Computed values

B2NP (R3m) was studied in GFN1-xTB (tight binding), where its elastic constant C33 equals 578.8 GPa, its elastic constant C44 equals 160.9 GPa, its Poisson's ratio (Hill average) equals 0.190, its Vickers hardness (empirical estimate) equals 25.93 GPa, its longitudinal speed of sound in a polycrystal equals 12.02 km/s and its transverse speed of sound in a polycrystal equals 7.436 km/s.
hexagonal LiRbSe (P-6m2) was studied in DFT-PBEsol, where its elastic constant C33 equals 40.44 GPa, its elastic constant C44 equals 11.80 GPa, its Poisson's ratio (Hill average) equals 0.234, its longitudinal speed of sound in a polycrystal equals 3.561 km/s, its transverse speed of sound in a polycrystal equals 2.099 km/s and its elastic Debye temperature equals 229.2 K.
tetragonal MoRu2Ti3 (P4/mmm) was studied in DFT-PBEsol, where its elastic constant C33 equals 373.3 GPa, its elastic constant C44 equals 76.42 GPa, its Poisson's ratio (Hill average) equals 0.322, its longitudinal speed of sound in a polycrystal equals 6.291 km/s, its transverse speed of sound in a polycrystal equals 3.227 km/s and its elastic Debye temperature equals 441.0 K.
Within hybrid DFT (HSE06), trigonal Au2MgSi2Sr (P-3m1) is found to have an elastic constant C33 of 86.14 GPa, an elastic constant C44 of 32.62 GPa, a Poisson's ratio (Hill average) of 0.274, a longitudinal speed of sound in a polycrystal of 4.170 km/s, a transverse speed of sound in a polycrystal of 2.329 km/s and an elastic Debye temperature of 283.0 K.
tetragonal AsCl5Rb2 (I4mm) was studied in DFT (LDA), where its elastic constant C33 equals 28.11 GPa, its elastic constant C44 equals 13.27 GPa, its Poisson's ratio (Hill average) equals 0.265, its longitudinal speed of sound in a polycrystal equals 3.177 km/s, its transverse speed of sound in a polycrystal equals 1.796 km/s and its elastic Debye temperature equals 195.8 K.
NbZr4TiN6 (P4mm) was studied in DFT-PBEsol, where its elastic constant C33 equals 584.7 GPa, its elastic constant C44 equals 118.9 GPa, its Poisson's ratio (Hill average) equals 0.256, its longitudinal speed of sound in a polycrystal equals 8.242 km/s, its transverse speed of sound in a polycrystal equals 4.723 km/s and its elastic Debye temperature equals 697.8 K.
Within DFT-PBEsol, trigonal NScSnTi (P-3m1) is found to have an elastic constant C33 of 257.5 GPa, an elastic constant C44 of 85.39 GPa, a Poisson's ratio (Hill average) of 0.233, a longitudinal speed of sound in a polycrystal of 6.366 km/s, a transverse speed of sound in a polycrystal of 3.757 km/s and an elastic Debye temperature of 499.4 K.
Within DFT-PBEsol, tetragonal CuPtRh2 (I4/mmm) is found to have an elastic constant C33 of 361.0 GPa, an elastic constant C44 of 147.0 GPa, a Drude plasma energy (mean over directions) of 4.504 eV, a Drude plasma energy (in the basal plane) of 5.055 eV, a Drude plasma energy (along c) of 3.122 eV and a resistivity times mean free path, ρλ (mean over directions) of 9.777 10⁻¹⁶ Ω m².
Within PBE0-1/3, trigonal O6SeSnSr (P312) is found to have an elastic constant C33 of 124.7 GPa, an elastic constant C44 of 42.53 GPa, a Poisson's ratio (Hill average) of 0.291, a longitudinal speed of sound in a polycrystal of 5.928 km/s, a transverse speed of sound in a polycrystal of 3.216 km/s and an elastic Debye temperature of 449.1 K.
Within DFT-PBEsol, Cu4SnTe4 (I-42m) is found to have an elastic constant C33 of 92.01 GPa, an elastic constant C44 of 18.05 GPa, a Poisson's ratio (Hill average) of 0.369, a longitudinal speed of sound in a polycrystal of 3.369 km/s, a transverse speed of sound in a polycrystal of 1.536 km/s and an elastic Debye temperature of 179.0 K.
Within DFT-PBEsol, tetragonal As2CuHfSr (I-4m2) is found to have an elastic constant C33 of 87.54 GPa, an elastic constant C44 of 16.21 GPa, a Poisson's ratio (Hill average) of 0.320, a longitudinal speed of sound in a polycrystal of 3.686 km/s, a transverse speed of sound in a polycrystal of 1.899 km/s and an elastic Debye temperature of 227.4 K.
tetragonal GeYZr (P4/nmm) was studied in DFT-PBEsol, where its elastic constant C33 equals 184.3 GPa, its elastic constant C44 equals 49.12 GPa, its Poisson's ratio (Hill average) equals 0.279, its longitudinal speed of sound in a polycrystal equals 4.893 km/s, its transverse speed of sound in a polycrystal equals 2.709 km/s and its elastic Debye temperature equals 318.8 K.